Calculated properties

hybrid DFT (HSE06) gives Ag2Se3 (silver selenide) (Immm, no. 71) a computed electronic band gap of 0.00 eV.
r²SCAN+rVV10 gives BaSr2Cd3O6 (barium strontium cadmium oxide) (C2, no. 5) a computed electronic band gap of 1.92 eV.
hybrid DFT (HSE06) gives intermetallic TaW7 (Cmmm, no. 65) a computed electronic band gap of 0.00 eV.
DFT (r2SCAN) gives intermetallic Ni3Sn2In (Cmcm, no. 63) a computed electronic band gap of 0.00 eV.
hybrid DFT (HSE06) gives LaF3 (P63/mmc) a computed electronic band gap of 9.61 eV. Experimentally, LaF3 (P-3c1) has a band gap of 9.7 eV.
hybrid DFT (HSE06) gives Pd4AuCuSn4 (Pm) (+1.2% uniaxial strain along [010]) a computed electronic band gap of 0.00 eV.
r²SCAN+D3(BJ)-ATM gives Ge13SiC2 (Cm) a computed electronic band gap of 0.00 eV.
HSE12 predicts that K2PuCl6 (potassium plutonium chloride) (C2/m, no. 12) has a computed electronic band gap of 3.85 eV.